1. amorphous Si3N4 surface with 4.3 NH2 nm⁻² and 4.3 NH nm⁻², reaction N-H* + SiMe3(NMe2) → N-SiMe3* + HNMe2 (SiMe3(NMe2) = (dimethylamino)trimethylsilane), lateral cell area: 1.16 nm²: r2SCAN+rVV10 (remark: its edge-sharing tetrahedra may be unusually reactive; one patch of a glass that a learned potential made; the slab has a lower form) length of the new Si-N bond in the product 1.74 Å